Calculated properties

| compound | space group | method | result |
|---|---|---|---|
| tetragonal CsTl₂ZnBr₅ | I4/mcm | r2SCAN+rVV10 | cell volume per atom 33 Å³ per atom |
| rhombohedral YInO₃ (yttrium indate) | R3̄c | r2SCAN | ∂E_g/∂p 38.1 meV/GPa; computed band gap volume deformation potential -5.70 eV; computed derivative of the smallest direct gap with respect to ln V -5.14 eV; bulk modulus under hydrostatic loading 149 GPa |
| orthorhombic CsBBr₃ | Pnnm | HSE06 | computed band-gap energy 5.3 eV |
| monoclinic Na₃LiHf₂O₆ | C2/m | r2SCAN | hole effective mass at 2 degrees from the crystallographic a direction 2.1 m_e; hole eff. mass (b direction) 2.3 m_e; effective mass of holes at 2° to the ab-plane normal 9.6 m_e |